Task: estimate the PBEsol result for trigonal NbMoCN (P3m1, No. 156) (remark: without LO-TO splitting).
Answer: highest optical phonon frequency at Γ 703 cm⁻¹

Q: What does optB86b-vdW give for hexagonal TaVN₂ (P-6m2, No. 187)?
A: The E_f is -1.2 eV atom⁻¹.

Q: What does PBE give for tetragonal YScAl₂N₄ (P4mm, No. 99)?
A: The computed lowest direct band-gap energy E_dir is 0.190 eV.

Task: estimate the PBEsol result for rhombohedral LuZr₂B₆ (R-3m, No. 166).
Answer: electronic density of states near the Fermi level (within about 0.4 eV) 0.179 states/eV per atom, isotropic shear modulus μ (Hill approximation) 227.8 GPa, VRH-averaged elastic modulus E 513.6 GPa, maximum zone-centre vibrational frequency of the computational cell 768.5 cm⁻¹, formation energy referenced to the P6/mmm phases of LuB₂ and ZrB₂ -9.093 meV/atom and polycrystalline Poisson's ratio ν (Hill average) 0.128

Task: estimate the PBEsol result for rock-salt calcium selenide (at 2 gigapascals).
Answer: orientation-averaged phonon thermal conductivity at room temperature 18.85 W/mK and average lattice thermal conductivity of the isotopically pure crystal at room temperature 20.63 W/mK

Q: What does PBEsol give for tetragonal Pt₂CuAl (I-4m2, No. 119)?
A: The ρ_calc is 14.40 g cm⁻³, the nearest-neighbor distance averaged over all atoms is 2.647 angstrom, the a-axis lattice constant is 3.743 angstrom, the lattice constant c is 7.911 angstrom and the mean bond length between the Pt site and its 12 nearest neighbours is 2.698 angstrom.

Q: What does PBE give for cubic lithium antimonide (Fm-3m, No. 225) (uniaxial strain ε = -1.6% along [110])?
A: The total energy per atom referenced to zero strain is 0.853 meV/atom and the longitudinal stress in uniaxial tension (+) or compression (−) is -0.969 GPa.

Q: What does PBE give for fcc silver (under +1.5% shear between [110] and [001])?
A: The mean Fermi velocity ⟨v_F⟩ is 14.18 10⁵ m/s, the free-carrier plasma energy averaged over all directions is 9.229 eV and the direction-averaged resistivity scaling figure of merit (ρ_0λ) is 8.350 10⁻¹⁶ Ω m².
When unstrained Ag (Fm-3m) is measured, the plasma energy is 9.2 eV (Drude fit with constant interband permittivity).